compound; case; method; remark; result
InGaZnO4 quenched into the amorphous state at 3 K ps⁻¹; "Zn atom (bonded to 4 O; 2.58 Å from the defect) at interstitial H (charge +1; as a hydroxyl; nearest metals Zn at 2.6 Å, Ga at 2.6 Å, Zn at 2.7 Å, In at 2.8 Å and In at 3.2 Å)"; LAK on r²SCAN geometries; "such values missed their lab check; a learned potential made the glass; includes a lasting rearrangement of the glass; the sign means little, as η is near 1"; ⁶⁷Zn quadrupolar coupling constant C_Q -24.6 MHz
non-crystalline In–Ga–Zn oxide with [In]:[Ga]:[Zn] = 1:1:2; "Zn atom (bonded to 4 O; 2.10 Å from the defect) at an O vacancy (charge 0; the missing O was bonded to 2 Ga and 1 Zn; nearest metals Ga at 1.4 Å, Ga at 1.4 Å, Zn at 2.1 Å, In at 3.1 Å and Zn at 3.2 Å)"; HSE06 on r²SCAN geometries; "such values missed their lab check; a learned potential made the glass"; ⁶⁷Zn quadrupolar coupling constant C_Q 15.2 MHz
amorphous In-Ga-Zn oxide (In:Ga:Zn = 2:2:1); Zn atom (bonded to 4 O at 1.88 to 2.10 Å), defect-free, quenched sample 3; LAK on r²SCAN geometries; "such values missed their lab check; a learned potential made the glass"; ⁶⁷Zn quadrupolar coupling constant C_Q -20.8 MHz
non-crystalline In–Ga–Zn oxide with [In]:[Ga]:[Zn] = 1:3:6; "Zn atom (bonded to 4 O and 1 H; to 4 O without the defect; 1.96 Å from the defect) at interstitial H (charge -1; as H on metal; nearest metals Ga at 1.6 Å, Zn at 2.0 Å, Zn at 2.1 Å, Zn at 3.2 Å and Zn at 3.3 Å)"; LAK on r²SCAN geometries; "such values missed their lab check; a learned potential made the glass; usually not the lowest form at this charge"; ⁶⁷Zn quadrupolar coupling constant C_Q 21.3 MHz
amorphous In-Ga-Zn oxide (In:Ga:Zn = 5:1:6); "Zn atom (bonded to 4 O; 2.76 Å from the defect) at an O vacancy (charge 0; the missing O was bonded to 1 In, 1 Ga and 2 Zn; nearest metals Ga at 1.5 Å, In at 2.0 Å, Zn at 2.1 Å, Zn at 2.8 Å and Zn at 2.9 Å)"; LAK on r²SCAN geometries; "such values missed their lab check; a learned potential made the glass; the sign means little, as η is near 1"; ⁶⁷Zn quadrupolar coupling constant C_Q 23.4 MHz
non-crystalline In–Ga–Zn oxide with [In]:[Ga]:[Zn] = 1:3:2; Zn atom (bonded to 4 O at 1.94 to 2.06 Å), defect-free, quenched sample 7; r²SCAN; "such values missed their lab check; a learned potential made the glass"; "⁶⁷Zn quadrupolar coupling constant C_Q 21.9 MHz; η (EFG) 0.66"
amorphous indium-zinc oxide (1:1 In:Zn); Zn atom (bonded to 4 O at 1.94 to 2.07 Å), defect-free, quenched sample 4; r²SCAN with semicore states; "such values missed their lab check; a learned potential made the glass"; ⁶⁷Zn quadrupolar coupling constant C_Q 13.8 MHz
non-crystalline In–Ga–Zn oxide with [In]:[Ga]:[Zn] = 1:1:4; "Zn atom (bonded to 4 O; 3.70 Å from the defect) at an O vacancy (charge 0; the missing O was bonded to 4 Zn; nearest metals Zn at 1.5 Å, Zn at 1.8 Å, Zn at 1.9 Å, Zn at 3.2 Å and Zn at 3.3 Å)"; LAK on r²SCAN geometries; "such values missed their lab check; a learned potential made the glass; the sign means little, as η is near 1"; ⁶⁷Zn quadrupolar coupling constant C_Q -14.0 MHz